crystal & symmetry & case & functional & remark & result \\
\hline
orthorhombic K$_{4}$Ag$_{2}$Au$_{2}$SeS$_{3}$ & Imm2, No. 44 & - & GGA-PBEsol & - & volume 24.9 Å³ per atom \\
monoclinic ordered GaTe$_{0.25}$S$_{0.75}$ & Cm, No. 8 & sheet, 1-layer & HISS+SOC & - & calculated band gap 2.57 eV \\
Mn3Fe2Pd2Ni3 & P4mm & - & PET-OMat-S (machine-learned potential) & - & energy of formation -0.06 eV per atom \\
orthorhombic Ga$_{3}$AlP$_{2}$Sb$_{2}$ & Pmm2, No. 25 & - & r²SCAN+D3(BJ) & doubtful & static permittivity 13.2 \\
orthorhombic CaTi$_{2}$O$_{4}$ & Cmcm, No. 63 & Zn incorporated on the Ti sublattice (Zn$_{\mathrm{Ti}}$), 1 of 12 replaced & r2SCAN meta-GGA & - & density of states within about 0.4 eV of the Fermi level 0.372 states/eV per atom \\
Ba2Ag3InAl4 & P-4m2 & neutral Al vacancy (site 3 of 3), 30-atom cell & r2SCAN meta-GGA & - & mean outward shift of the defect site's first shell of neighbours 0.100 Å; largest shift of a host atom 0.638 Å \\
(100) tetragonal YSc$_{2}$N$_{3}$ surface & P4/nmm, No. 129 & 8.2 Å thick & MS-PBEl & doubtful: it includes the strain energy of another functional's geometry & surface energy 2.46 J/m² \\
tetragonal ordered Ga$_{0.2}$Al$_{0.8}$As & I$\bar{4}$m2, No. 119 & - & vdW-DF3-opt2 & - & calculated smallest direct gap 1.340 eV \\
(11$\bar{2}$0) hexagonal SrAl$_{2}$ surface & P6/mmm, No. 191 & 9.3 Å thick & DFT-LDA & - & density of states within about 0.2 eV of the Fermi level 0.735 states/eV per atom \\
tetragonal CaMg$_{4}$Ag$_{2}$ & P4$_{2}$/mnm, No. 136 & neutral vacancy on the Mg sublattice (V$_{\mathrm{Mg}}$), relative to the pure elements, supercell of 28 atoms & AM05 & doubtful: it includes the strain energy of another functional's geometry & defect formation energy 1.41 eV \\
(11$\bar{2}$0) trigonal MgYAlGe$_{2}$ surface & P3m1, No. 156 & 6.4 Å thick & GGA-PBEsol & - & calculated band gap 0.00 eV \\
rhombohedral Ga$_{4}$BNP$_{4}$ & R3m, No. 160 & Pb incorporated on the Ga sublattice (Pb$_{\mathrm{Ga}}$) (site 4 of 4), 1 of 12 replaced & r2SCAN meta-GGA & - & lattice constant a 3.646 Å; lattice constant c 44.70 Å; mean distance from the doped site to its 4 nearest neighbours 2.555 Å; change in volume per atom 2.993 % \\
tetragonal BaAg$_{2}$BiAs & P4/nmm, No. 129 & - & MACE-MPA-0 (machine-learned potential) & - & energy of formation -0.48 eV per atom \\
orthorhombic RuWO$_{5}$ & Pmma, No. 51 & - & GGA-PBEsol & without LO-TO splitting & top optical phonon 940 cm⁻¹ \\
A15 V3Ge & Pm-3n & - & LDA (VWN) & - & density of states within about 0.4 eV of the Fermi level 1.316 states/eV per atom \\
(110) tetragonal Ag$_{7}$Cu surface & P4/mmm, No. 123 & 4.0 Å thick & PET-OMAD-S (machine-learned potential) & - & surface energy 1.21 J/m² \\